## HgZn5S3Se3 [Pmm2], neutral Se vacancy (site 2 of 3), 24-atom cell, from the pure elements
r2SCAN+D4+SOC results
E$_{form}$: 3.56 eV

## BaHf$_{4}$S$_{8}$ (barium hafnium sulfide) [R$\bar{3}$m], neutral S-site vacancy (site 2 of 2), 26-atom cell, chemical potentials of the pure elements
MACE-MPA-0 (machine-learned potential) results
E$_{form}$: 4.06 eV

## BaAu$_{3}$Ga$_{2}$ intermetallic [P6/mmm], neutral H interstitial, 36-atom cell, chemical potentials of the pure elements
HSE06 results
remark: doubtful: it includes the strain energy of another functional's geometry
E$_{form}$: 0.33 eV

## La2Co2Si [R-3m], neutral La vacancy, 35-atom cell, from the pure elements
LDA results
remark: doubtful: it includes the strain energy of another functional's geometry
E$_{form}$: 2.48 eV